Calculated properties

α-cristobalite SiO2(101) with 4.9 single silanols per nm², band of the Si-O stretch of OH bonded to Si (mixed with the bend of OH bonded to Si; motion of the slab's own bonds; 5 modes per cell) at the reacting site before the step O-SiMe3* + MoO2Cl2 → O-MoO2Cl* + SiMe3Cl (earlier: SiMe3(NMe2) binds at O-H and loses NMe2 as HNMe2), 1.6 nm² cell | rev-vdW-DF2 (remark: not checked against measurements) | absolute IR intensity A per cell (E-field perpendicular to the surface): 360 km/mol